tetragonal Ti3FeAs2 in No. 115 by DFT-r2SCAN -> density 6.37 g/cm3, energy above the convex hull of competing phases 47 meV/atom, density of states at the Fermi energy 0.72 per eV per atom
tetragonal Ba3YMg4 in No. 123, (1 1 1) facet by DFT-r2SCAN -> work function Φ 2.63 eV
monoclinic Hg2ZnTe3 in No. 9, O in an interstitial position by r2SCAN+rVV10 -> interstitial oxygen binding energy 0.58 eV, ΔV on adding one O atom 13.0 Å3, Δμ_tot of the cell upon incorporation of a single O atom 0.00 Bohr magnetons
tetragonal ZrNbN in No. 129, (0 0 1) facet by DFT-r2SCAN -> E_surf 1.77 J/m^2
WP2O7 in Pa-3 by r2SCAN+U -> formation energy from the elements -2.30 eV/atom
Y3GaO in Pnma, (100) surface by DFT-r2SCAN (remark: on (100), next to Y) -> r2SCAN dissociative adsorption energy of H2 (adjacent fragments) -2.03 eV
hexagonal Sc5MgIn3 in No. 193 by DFT-r2SCAN -> density 4.81 g/cm3, energy above the convex hull of competing phases -14 meV/atom, cohesive energy (E_coh) 3.69 eV/atom, density of states at the Fermi energy 0.49 per eV per atom
Hf4BN2 in C2/m, (001) surface by the study of adsorption in HSE06+D4 (starting from r2SCAN's structures) -> ΔE_H* (HSE06+D4) -1.585 eV
monoclinic TbTi4N6 in No. 12 by DFT-r2SCAN (remark: 4f moments left out) -> magnetic moment 0.00 μ_B/atom
rhombohedral NiGeO3 in No. 148, neutral O monovacancy, μ_O at the O-rich limit by r2SCAN+U -> formation enthalpy 5.08 eV
monoclinic rubidium molybdate by r2SCAN+rVV10 -> bulk elastic modulus 30 GPa
orthorhombic Sr3Ni6As4P2 in No. 71, (0 1 1) facet by DFT-r2SCAN (remark: on (011), N next to Sr, H to P and Sr) -> r²SCAN barrier height ΔE‡ for dissociating adsorbed NH3 1.26 eV, dissociative adsorption barrier of gas-phase NH3 (r2SCAN) 0.51 eV, r2SCAN TS energy for NH3 dissociation relative to the gas-phase molecule and clean surface 0.508 eV
tetragonal Tl3Cu2Br6 in No. 139 by DFT-r2SCAN -> maximum local moment m_max 0.09 Bohr magnetons, saturation magnetisation μ_0M_s 0.01 T, magnitude of the spin polarisation P at the Fermi energy 9 %
monoclinic FeCo4Ga in No. 12, H in an interstitial position by DFT-r2SCAN -> interstitial hydrogen binding energy -0.53 eV, ΔV on adding one H atom 2.9 Å3
triclinic Y7MgNb8O32 in No. 1 by r2SCANh -> maximum local moment m_max 0.64 Bohr magnetons, saturation magnetisation μ_0M_s 0.02 T
trigonal Be35RhO36 in No. 156 by DFT-r2SCAN -> mean atomic volume 7.0 Å3/atom